At the DFT (r2SCAN) level, Rh4MgLa2Si3 [P-4m2] shows a mean interband ε2 from 800 to 2500 nm of 33.
At the DFT (r2SCAN) level, W6VNb [P4/mmm] shows a mean interband ε2 from 800 to 2500 nm of 31.
At the DFT (r2SCAN) level, ZrMgSc2N [P4/mmm] shows a mean interband ε2 from 800 to 2500 nm of 20.
At the DFT (r2SCAN) level, SrMgAu10 [Pmmm] shows a mean interband ε2 from 800 to 2500 nm of 30.